Calculated properties

Rb₂PtC₂ (P-3m1, no. 164), +3% biaxial strain in the (0001) plane, other dimensions held by GGA-PBEsol → E(ε) − E(0) 7.171 meV per atom, direction-averaged in-plane stress σ_ip (positive for tension) 1.439 GPa